Calculated properties

tetragonal AlGaAs2 (100) [zincblende (110)]/orthorhombic Bi2S3 (100) junction / r2SCAN+rVV10 / work of separation: 0.554 J/m² / shortest nearest-neighbor distance across the interface: 2.39 Å / interface dipole: 0.696 eV
cubic ZrO2 (110)/cubic InSb (110) junction, fit 2 / r2SCAN+rVV10 / work of separation: 0.800 J/m² / shortest nearest-neighbor distance across the interface: 2.06 Å / interface dipole: -1.24 eV